adsorbed Al(CH3)3Cl → adsorbed Al(CH3)3 + adsorbed Cl on η2-CuAl(001) with Al/Cu termination, lattice axes labelled so that b < c < a was studied in rev-vdW-DF2 (remark: the saddle has no imaginary mode on a rigid slab; an earlier saddle may be higher), where its Al-Cl distance in the transition state (breaking bond) equals 3.18 Å, its net Bader charge on the adsorbate in the transition state equals -1.24 e and its zero-point correction to the forward barrier equals -0.01 eV.

Within HSE06 on r2SCAN+rVV10 geometries, Ag-substituted Pbca Hf0.5Zr0.5O2 (antipolar orthorhombic), Ag/(all cations) = 6.25%, compensating O vacancy site fraction = 4.69% (zero external stress, random alloy modelled by one Hf15Zr15Ag2O61 SQS) (remark: not checked against measurements) is found to have an energy relative to the polar Pca21 phase of -6.8 meV per formula unit.